Simulation summary

Sn2Pt3S3Se7 [P3m1], neutral Se vacancy (site 3 of 7), 45-atom cell, from the pure elements; r²SCAN+rVV10; E_form 1.5 eV
hexagonal AlAgO₂ [P6₃/mmc, #194], In_{Ag} defect, doped with 12.5% indium; PBEsol; theoretical widest gap in the density of states around EF 0.298 eV; theoretical electronic gap between occupied and empty levels 0.104 eV [experimental value: undoped AlAgO2 (orthorhombic β, Pna21): band gap 2.95 eV]
orthorhombic TcF₂Cl₂ [Cmmm, #65], Cl_{Tc} (q = 0) defect, 30-atom supercell, elemental reference states; r²SCAN+rVV10; E_form 5.7 eV
monoclinic Pt₈YLa₃ [Cm, #8]; LDA; DOS near EF (about ±0.4 eV) 0.513 states/eV per atom
tetragonal K₂CsBr₃ [I4/mmm, #139]; HSE06; V/N 42 Å^3/atom
monoclinic SnPb₅Se₅S [Pm, #6]; r²SCAN-L (remark: doubtful: it includes the strain energy of another functional's geometry); formation energy referenced to the P2/m phases of Pb₅SnS₆ and Pb₅SnSe₆ 3.586 meV atom⁻¹
IrNiGe2 [Pmc21], neutral Ge vacancy (next to 2 Ge, 2 Ir and 4 Ni), 32-atom cell, from the pure elements; r²SCAN; E_form 2.8 eV
BaPdO3 [C2/m], (110) surface, 9.7 Å film; SOGGA; ionization potential 3.6 eV